First-principles data

HSE06 run on bismuth sodium titanate (Pmc2₁, no. 26) finished: calculated VBM–CBM gap = 3.75 eV [expt.: Na0.5Bi0.5TiO3 (alloy, R3c): optical gap 3.03 eV (ceramic, direct-gap Tauc plot, UV-visible Tauc plot)]